Calculated properties

[DFT-HSE06] wurtzite GaN (space group P6₃mc), Rhᵢ center, charge 0, spin 1/2, about C1 symmetry, nucleus: N with 3 Ga at 1.85 to 2.10 Å and 1 Rh at 1.92 Å, 1.92 Å from the atom with the most spin: ¹⁴N Fermi contact hyperfine constant = 9.96 MHz, axial part b of the ¹⁴N hyperfine interaction (A∥ = a_iso + 2b) = 12.8 MHz, integrated spin magnetization in the atom's Voronoi volume = 0.248 electrons, s-projected spin magnetization within the atom's PAW sphere = 0.007 electrons, local p-channel spin population (PAW-sphere projection) = 0.168 electrons
[ωB97M-V//r2SCAN+rVV10] amorphous Ta₂O₅ with an areal OH density of 4.7 groups/nm², reaction O-H* + O-Zr(NEtMe)3* → (O)2Zr(NEtMe)2* + HNEtMe (later ligand exchange; following O-H* + Zr(NEtMe)4 → O-Zr(NEtMe)3* + HNEtMe; the grafted Zr is bonded to one O and one OH of the surface), 1.27 nm² cell (remark: not checked against measurements; one patch of a glass that a learned potential made): overall reaction energy to separated products, best site found = -0.67 eV
[rev-vdW-DF2] a-SiO₂ with 4.1 surface OH sites per nm², band of the Si-O stretch of O bonded to Mo and Si (the lower in wavenumber of 2 such; one mode per cell) at the reacting site before the step O-H* + (O)2MoCl3* → (O)3MoCl2* + HCl (earlier: MoCl5 binds at O-H and loses Cl as HCl, then the grafted group loses Cl as HCl to another O-H), 1.5 nm² cell (remark: one small patch, and a learned potential made the glass): mean bond length ⟨r⟩ of the stretching bonds = 1.664 angstrom
[DFT-r2SCAN] scandium impurity in the Σ = 5 (001) twist grain boundary of bcc molybdenum, substituting for Mo, 1.01 solute atoms per nm²: shortest Sc-Mo contact = 2.76 angstrom, Bader charge of the Sc solute = 1.43 e, expansion normal to the boundary relative to the clean boundary = 0.05 angstrom
[ωB97M-V/C-PCM//B3LYP-D4] Ga–O bond cleavage in GaF₂(H₂O)-OGa(OH)₂(H₂O) (a cluster model of Ga₂O₃) by H₃PO₄ in aqueous solution, 3 further explicit waters, etchant at 1 mol/L, a path on which the metal first binds the new group (remark: this method missed its lab check; the metal has fewer neighbors than in many solids, so may react far more easily than its film; the metal may hold too few waters; ωB97M-V's barriers on metals are below measured ones; forms with a further bridge, which can be much lower, were left out): maximum Gibbs energy rise from the reactants or any minimum to a later transition state at 25 °C = 32.7 kJ mol⁻¹, log10 of the Eyring rate constant per bond (s⁻¹) at 25 °C and 1 M etchant = 7.1
[DFT-r2SCAN] amorphous 2:1:3 indium-gallium-zinc oxide, metal with a share of the trapped electrons at interstitial H (charge -1; with two electrons trapped on metals) (remark: such values missed their lab check, which had only other elements; a learned potential made the glass; some sites may ionize in a larger cell; some sites aren't minima in HSE06; most sites include a lasting rearrangement of the glass; most sites are probably less stable than at charge +1): mean abs(C_Q) of ¹¹⁵In over 29 sites where the atom is In = 311 MHz, lowest absolute value of C_Q(¹¹⁵In) across 29 sites occupied by indium = 150 MHz, largest absolute ¹¹⁵In quadrupole coupling constant C_Q among 29 sites where the atom is In = 543 MHz, 1σ scatter of absolute ¹¹⁵In C_Q values over 29 sites occupied by In = 103 MHz, mean absolute ¹¹⁵In NQCC (C_Q) for the 6 sites with 3 O in the first coordination shell = 287 MHz, mean absolute ¹¹⁵In NQCC (C_Q) for the 15 sites with 4 O in the first coordination shell = 306 MHz
[DFT-HSE06] In on S's site in free-standing monolayer 1T-SnS2 (remark: the same atoms are lower as another defect; a lower bound, as the guest's own compounds aren't counted; not checked against measurements): E^f[D^0] at the Sn-rich limit, with solid In as the In reservoir = 1.42 eV, E^f[D^0] at the S-rich limit, with solid In as the In reservoir = 2.10 eV
[DFT-HSE06] interstitial Fe near the Si(001)/Si₄O₅N₂ interface, 0.2 Å into the Si from interface 2, bonded to 1 N + 4 Si at charge +2, bonded to 1 N + 5 Si at charge -1 (remark: one site in one model; includes a wider rearrangement of the stack; not converged with the cell's size): effective U for charge state +1 = 2.19 eV, effective U for charge state 0 = 0.83 eV
[LDA on r2SCAN+rVV10 geometries] a free-standing (111) film of 6 cation layers cut from monoclinic (P21/c) Hf0.5Zr0.5O2, Hf and Zr in alternate planes, bare, doped with 1 Sr for Hf and 1 O vacancy per 49 Å² cell, dopants in the second cation layer (remark: the same calculation in r2SCAN+rVV10 missed its lab check): strontium segregation energy relative to the mid-slab position, negative values favorable = -1.185 eV per Sr
[r2SCAN+rVV10//rev-vdW-DF2] NiI(a) → Ni(a) + I(a) dissociation step on the Al-terminated Ni₂Al₃(101̄1) facet (remark: the same calculation in rev-vdW-DF2 missed its lab check): activation energy from the adsorbed reactant = 0.55 eV
[r2SCAN+rVV10] Sn adatom on Cu(100) (remark: this method missed its lab check on barriers): hopping barrier along the easiest diffusion direction = 0.499 eV, barrier for replacement of a surface-layer atom by the adatom (exchange process) = 0.868 eV
[HSE06-D3(BJ)//r2SCAN+rVV10] aminated monoclinic HfO₂(001) with bridging NH₂ at 3.8 per nm² and bridging OH at 3.8 per nm², etch step *Hf + *OH + HF(g) → *Hf-F + H2O(g) (HF turning OH into H2O), 1.06 nm² cell (remark: not checked against measurements; other bonds change too; the path doesn't form the gaseous product; the surface is metastable, as it has a lower form): transition-state energy relative to the adsorbed products = 0.32 eV
[DD-RSH-CAM] ordered ZnSe₀.₂₅S₀.₇₅ (space group P4̄3m), Si_S center, an ordered alloy: trap level E_t − E_v (2+/4+) = 1.04 eV, trap depth E_c − E_t (2+/4+) = 2.66 eV, trap level E_t − E_v (1−/0) = 2.22 eV, trap depth E_c − E_t (1−/0) = 1.48 eV, trap level E_t − E_v (2−/1−) = 2.94 eV, trap depth E_c − E_t (2−/1−) = 0.77 eV
[DFT-PBEsol] a single Mg adatom on Ta(100) (remark: the same calculation in r2SCAN+rVV10 missed its lab check on metal adatoms): adsorption energy relative to the free atom (negative = bound) = -1.779 eV
[B3LYP-D4/C-PCM] the third transition state in the aqueous cleavage of the Si-Si bond of Si(OH)3-SiH2PH2 (a cluster model of phosphorus-doped silicon) by HF2⁻, 3 further explicit waters, etchant at 1 mol/L, associative path; at this point: H transfer: d(Si–Si) for the bond to the leaving group = 4.019 angstrom, abs(ν_imag) = 895 1/cm
[transition-state theory with Eckart tunneling on ωB97M-V//ωB97X-D3(BJ)] homogeneous gas reaction in which IrCl(CO)₂ oxidatively adds H₂ to afford IrH₂Cl(CO)₂ (remark: this method missed its lab check on rates; overstated, as the saddle lies below the reactants; may be far slower at low pressure): log10 of the fraction of collisions leading to reaction at 200 °C (high-pressure limit) = -0.1, log10 of the fraction of collisions leading to reaction at 300 °C (high-pressure limit) = -0.3, log10 of the fraction of collisions leading to reaction at 400 °C (high-pressure limit) = -0.6
[ωB97M-V/SMD//B3LYP-D4] aqueous reaction Si(NH₂)₂(OH)-NHSiH₃ + HF₂⁻ (Si–N scission, SiN_x cluster model), 1 further explicit water, etchant at 1 mol/L, associative path (remark: this method missed its lab check; with so few waters the separated reactants lie too high, so the etchant seems too reactive): IM3 adduct electronic energy (vs. free reactants) = -39.3 kJ mol⁻¹, relative electronic energy of TS4 (Si–N bond breaking, separated reactants set to zero) = -31.0 kJ mol⁻¹, electronic energy change from the isolated reactants to the product complex = -104.1 kJ mol⁻¹
[DFT-PBEsol] anatase TiO₂ (space group I4₁/amd), Fe interstitial migration, path: the lowest for long-range travel, charge +3 (remark: the supercell may bias an open shell's anisotropy; not checked against measurements): rate of change of the diffusion barrier with equibiaxial tensile strain in the (001) plane = 54 meV/%, smallest signed change in migration barrier per unit tensile strain over all orientations, uniaxial stress along [100] = -41 meV/%, maximum strain derivative of the migration barrier over orientations, uniaxial stress along [100] (tensile strain positive) = 86 meV/%
[DFT-r2SCAN] amorphous InGaZnO4 of low density (5.24 g/cm³), 9 non-hydroxyl O atoms (those within 4 Å of the defect) at interstitial H (charge -1; as a hydroxyl; nearest metals Zn at 2.6 Å, In at 2.7 Å, Ga at 3.4 Å, Ga at 3.5 Å and Zn at 3.6 Å) (remark: not checked against measurements; a learned potential made the glass; metals trap two of the electrons, and in HSE06 such forms are almost never as stable as charge +1; includes a lasting rearrangement of the glass; without the cell's charged background, about 0.2 eV higher per unit of positive charge): average initial-state O 1s core-level binding energy shift relative to the same atoms in the defect-free structure = 0.06 eV
[RPBE//r2SCAN+rVV10] SnO₂(110) (rutile, fluorinated, F coverage 9.3 nm⁻²), reaction Sn(Me2amd)* + F* + H(Me2amd)(g) → Sn(Me2amd)2* + HF(g) (Me2amd = N,N'-dimethylacetamidinate) at a top Sn atom (originally bonded to 5 O and 1 F), 1.29 nm² cell (remark: not checked against measurements; a state may be metastable; sensitive to the slab's thickness): reaction energy of ligand uptake = 2.09 eV
[HSE06 on r2SCAN geometries] amorphous In-Ga-Zn oxide (In:Ga:Zn = 2:1:1), In atom (bonded to 5 O at 2.05 to 2.36 Å), defect-free, quenched sample 8 (remark: such values missed their lab check, which had only other elements; a learned potential made the glass): ¹¹⁵In nuclear quadrupole coupling constant (C_Q) = 195 MHz
[harmonic transition-state theory on RPBE//rev-vdW-DF2] CHOH* → HCO* + H* on the Al-terminated NiAl(100) surface: log₁₀ of the forward rate constant k_f (s⁻¹) at 200 °C = 9.3, log₁₀ of the forward rate constant k_f (s⁻¹) at 300 °C = 10.0, log₁₀ of the forward rate constant k_f (s⁻¹) at 400 °C = 10.4, log10 of the reverse rate coefficient in s⁻¹ per surface site at 300 °C, for unit coverages of the reacting species = -3.3
[r2SCAN molecular dynamics] Sb₂Te₃, primary Sb recoil, tetradymite structure, bonded to 6 Te, 140-atom cell at 0 K, at r2SCAN+rVV10's lattice, kicked along [-0.07 1 -0.93 -0.04], 44° from pointing at a bonded neighbour, on a line that passes 2.0 Å from the Sb atom 3.8 Å ahead, one trajectory after a recoil of 9.95 eV: ΔE_pot at 863.26 fs (relative to the pristine crystal) = 5.57 eV
[DFT-PBEsol] wurtzite AlN with Fe on 8.33% of the cation sites, stress-free, one quasi-random Al44Fe4N48 cell, uniform polarization reversal through the layered hexagonal structure (remark: the same calculation in r2SCAN+rVV10 missed its lab check; an electronic state is unsure; real films switch at far lower fields): intrinsic switching field from the maximum slope of the energy path, forward = 28.7 MV/cm, ideal coercive field from the steepest point of the switching energy profile, backward = 29.0 MV/cm